Simulation summary

gaseous Si(NH2)2, name: diamidosilicon by binary-encounter-Bethe (BEB) theory on Hartree-Fock orbitals with an ωB97M-V threshold (remark: not checked against measurements) => total electron-impact ionization cross section at 10 eV 0.297 Å², total electron-impact ionization cross section at 12 eV 0.921 Å², total electron-impact ionization cross section at 15 eV 2.04 Å², total electron-impact ionization cross section at 20 eV 3.77 Å², total electron-impact ionization cross section at 30 eV 6.27 Å², total electron-impact ionization cross section at 50 eV 8.18 Å²
the aqueous conversion of [FeF4(H2O)2]⁻ (octahedral, sextet) to [FeF4(H2O)]⁻ (trigonal bipyramidal, sextet), balanced by liquid water by LC-ωPBE-D3(BJ)/SMD//B3LYP-D4 with no outer waters (remark: not checked against measurements) => standard Gibbs free energy change at 25 °C -5.8 kJ/mol
InGaZnO4 in a low-density amorphous state at 4.75 g/cm³, O atom (bonded to 1 In, 1 Ga and 1 Zn; 3.22 Å from the defect) at an O vacancy holding one H (charge -1; as H on metal; the missing O was bonded to 1 In and 2 Ga; nearest metals Ga at 1.6 Å, Ga at 1.8 Å, In at 2.3 Å, Zn at 3.2 Å and Zn at 3.2 Å) by r2SCAN (remark: such values missed their lab check; a learned potential made the glass; metals trap two of the electrons, and in HSE06 such forms are almost never as stable as charge +1) => ¹⁷O quadrupolar coupling constant C_Q 4.94 MHz, ηQ 0.26
silicon, substitutional Ge next to a Si interstitial, charge +1, spin 1/2, about Cs symmetry, nucleus: Si with 5 Si at 2.35 to 2.47 Å, 2.41 Å from the atom with the most spin, mean of 2 alike by HSE06 (remark: this charge is never the stable one; the isotropic part lacks core polarization) => ²⁹Si HFC Axx (principal value of smallest magnitude) -37.5 MHz, middle principal silicon-29 HFC value by magnitude -38.0 MHz, largest-magnitude principal component of A(²⁹Si) -47.4 MHz
hydroxylated w-ZnO(0001) with a bridging OH coverage of 5.6 nm⁻², O atom (in C2H5O3Zn; bonded to O and C) of the adsorbed product of the step O-ZnEt* + O3 → O-Zn(CH2CH2-OOOH)* (earlier: ZnEt2 binds at O-H and loses Et as C2H6), at a coverage of 0.92/nm² by HSE06 ΔSCF on r2SCAN+rVV10 geometries (remark: its lab check passed, but had no case like this; the slab has an unscreened polarization field; the slab's own field lowers the top's lines by roughly 0.2 eV against the substrate's; the product may have lower forms; less sure, as electrons probably drifted into a level that the hole pulls down) => O 1s BE (vs. E_vac of the adsorbate-free surface, one-point calibration to experiment) 537.23 eV, oxygen 1s core-electron binding energy shift (ΔCEBE) from the same level in the substrate 4.12 eV
gas-phase reaction SiF2I2 → SiF2 + I2 by ωB97M(2)//PBE0-D3(BJ) (remark: not checked against measurements) => molar reaction enthalpy at 298 K 274.4 kJ/mol
gaseous WO2(OH), name: hydroxodioxotungsten by ωB97M-V//ωB97X-D3(BJ) => W 5d character of the added electron's orbital in the geometry-optimised anion 57 %, W 6s character of the added electron's orbital in the geometry-optimised anion 39 %, excess-electron orbital RMS radius (optimised anion) 1.6 Å
surface reaction Al(C2H5)Br(a) → AlBr(a) + C2H5(a) over Al-terminated TiAl(110) (γ phase) by harmonic transition-state theory on RPBE//rev-vdW-DF2 => log10 k_fwd (s⁻¹) at 200 °C 7.4, log10 k_fwd (s⁻¹) at 300 °C 8.2, log10 k_fwd (s⁻¹) at 400 °C 8.8, log10 of the reverse rate coefficient in s⁻¹ per surface site at 300 °C, for unit coverages of the reacting species 10.3
MgCl2 (bulk) (R-3m), etch reaction MgCl2(s) + NH3(g) → MgCl2(NH3)(g) by ωB97M-V//r2SCAN+rVV10 (remark: only r2SCAN+rVV10 has a lab check's verdict) => overall reaction energy per removed atom 1.43 eV
hydroxylated m-ZrO2(-111) with 4.5 bridging OH/nm², reaction Hf(MeCp)2Me2 → Hf(MeCp)2Me* + Me* (Hf(MeCp)2Me2 = dimethylbis(methylcyclopentadienyl)hafnium), 1.33 nm² of surface per supercell by r2SCAN+rVV10 => Hf–O separation at the saddle point for the bond that forms 2.22 Å, C–Zr separation at the saddle point for the bond that forms 2.48 Å, Hf–C separation at the saddle point for the bond that breaks 2.74 Å, lower bound on the imaginary frequency of the transition state 391 cm-1
bixbyite indium(III) oxide (Ia-3), substitutional S on the O site, charge 0, atom: In with 5 O at 2.10 to 2.29 Å and 1 S at 2.49 Å, 2.5 Å from the defect by PBEsol ΔSCF on r2SCAN geometries (remark: such values missed their lab check, which had only other elements) => ΔEB(In 3d) relative to the same site in the perfect lattice 0.10 eV, In 3d core-level binding energy shift relative to the average over In sites in the perfect crystal 0.11 eV
clean Ru(0001), methoxo(methyl)bis(methylcyclopentadienyl)hafnium adsorbed on a full inhibitor layer of 3-hexyne (bound by hexyne → C6H9* + ½ H2; 3.2 per nm²), 1.57 nm² of surface per supercell by transition-state theory on r2SCAN+rVV10 (remark: not checked against measurements; with estimated vibrations) => Ea(molecular desorption, 250 °C) in the Arrhenius rate law 0.62 eV, log₁₀ of the Arrhenius prefactor for desorption of the intact molecule, in s⁻¹, at 250 °C 18.8, log10 of the rate coefficient for molecular desorption in s⁻¹ at 150 °C 11.3, log10 of the rate coefficient for molecular desorption in s⁻¹ at 250 °C 12.8